crystal, symmetry, system, theory, remark, result
Ga1 In1 O4 Zn1, P2/m, "lithium dopant on a zinc site (LiZn), ordered cation sublattice, most stable configuration taken separately for each charge state", HSEsol, the supercell may bias an open shell's anisotropy; not checked against measurements, "algebraically smallest eigenvalue of Pij, the elastic dipole tensor, in the 0 charge state (positive if the crystal expands) -2.3 eV; median of the three elastic dipole tensor eigenvalues for the defect with charge 0 (positive when the crystal tends to expand) -1.1 eV; largest eigenvalue of the defect force-dipole tensor at charge 0 (positive when the defect expands the lattice) 0.8 eV"
"4H-SiC(0001), with one H on each top Si atom, after adsorbing 6.1 H per nm²", -, "removal of one surface atom as SiH4(g), in-plane supercell area: 0.98 nm2", HSE06//r²SCAN+rVV10, "not checked against measurements; a rebuilt layer, which a real surface needn't reach; an upper bound; on the hexagonally stacked one of this polytype's two terraces", "lowest-energy removal cost among the sites examined, any ligands taken off the surface 2.58 eV"
reaction Ti(Cp)* → Ti(cyclo[CCHCHCHCH])* + H* on Si-terminated C54-TiSi2(111), -, -, rev-vdW-DF2, this method puts whole depositions too far uphill, ΔE_rxn (species adsorbed separately) 0.59 eV
reaction 3 MoCl4(g) + 7/2 SiH2I2(g) → Mo3Si(s) + 5/2 SiCl2(g) + 7 HCl(g) + 7 I(g), -, -, ωB97M-V with measured sublimation enthalpies and rev-vdW-DF2's formation energy of the solid, this method missed its lab check, reaction enthalpy at 298 K 8.24 eV
reaction Ru(CH3CH)Cp(CO)2* → RuCp(CO)2* + CH3CH* on Ru(10-11), -, -, RPBE//rev-vdW-DF2, this method puts whole depositions too far uphill, ΔE_rxn (species adsorbed separately) -0.90 eV
zincblende SiGe, -, "hydrogen–boron complex (H_{i}–B_{Ge}), an ordered alloy, charge -1, spin 1/2, about C3v symmetry, nucleus: Si with 4 Ge at 2.40 Å, 8.09 Å from the atom with the most spin, mean of 3 alike", HSE06, this charge is never the stable one; probably depends on the cell's size, N↑ − N↓ in the atom's Voronoi cell 0.011 electrons; atomic s spin population ρs (PAW sphere) 0.002 electrons; PAW-sphere p spin population of the atom 0.002 electrons
Ia-3 In2O3 containing 1.9×10²¹ Nb atoms/cm³ in place of 6.25% of the In atoms, -, "neutral dopant in a periodic supercell, site coordinated by 6 O, undoped r2SCAN lattice parameters, site symmetry 2, without SOC", LAK on r²SCAN geometries, "not checked against measurements; another form is close in energy, and other methods may prefer it", mean energy of the lowest majority-spin Nb d level in the conduction band (above the valence band edge) 3.49 eV; bottom of the lowest majority-spin Nb d level in the conduction band (above the valence band edge) 3.34 eV; top of the lowest majority-spin Nb d level in the conduction band (above the valence band edge) 4.07 eV; degree of filling of the lowest majority-spin niobium d impurity level in the conduction band 92 %; share on Nb of the lowest majority-spin Nb d level in the conduction band 68 %
amorphous indium gallium zinc oxide with an atomic ratio of In:Ga:Zn = 4:2:3, -, "O atom (bonded to 2 Ga and 1 Zn; 3.67 Å from the defect) at interstitial H (charge +1; as a hydroxyl; nearest metals Zn at 2.4 Å, Zn at 2.5 Å, Ga at 2.6 Å, In at 2.7 Å and In at 2.8 Å)", HSE06 on r²SCAN geometries, such values missed their lab check; a learned potential made the glass, nuclear quadrupole coupling constant C_Q of ¹⁷O 3.52 MHz
"monoclinic (P21/c) Hf0.5Zr0.5O2 with Y on 3.12% of the cation sites, Ga on 3.12% of the cation sites and compensating vacancies on 1.56% of the O sites", -, "stress-free, one quasi-random Hf15Zr15YGaO63 cell", PBEsol, not checked against measurements, average ion-clamped dielectric constant ε∞ 5.05
bare (0001)-oriented α-Al2O3 substrate, -, "ordered monolayer of the thiol C6HF5S (R-SH → RS* + H*, R = pentafluorophenyl, H* on a surface anion), 3.41 molecules/nm², 2 per cell", BEEF-vdW on rev-vdW-DF2 geometries, this kind of calculation missed its lab check; such changes were mostly too negative, WF shift vs. uncoated substrate (flat-band vacuum-level step) 1.68 eV
rearranged bare β-Ga2O3(010) after hydrogen adsorption to a coverage of 10.2 nm⁻², -, in-plane supercell area: 1.37 nm2, rev-vdW-DF2//r²SCAN+rVV10, "a rebuilt layer, which a real surface needn't reach", "change in vacuum level on surface modification, aligned to the potential in the slab interior -1.56 eV"
diamond-cubic Ge, Fd-3m, "selenium–vacancy pair moving on the germanium sublattice, path: the lowest for long-range travel, charge -2", PBEsol, the same calculation in r2SCAN missed its lab check, "lowest principal component of the activation elastic dipole tensor, transition state minus the orientation average of the ground state (positive if the crystal expands) -4.6 eV; intermediate principal value of the saddle-point elastic dipole tensor relative to the orientation-averaged ground state (positive = expansive) -0.4 eV; largest principal value of the saddle-point elastic dipole tensor relative to the orientationally averaged ground-state dipole tensor (positive for lattice expansion) 1.7 eV"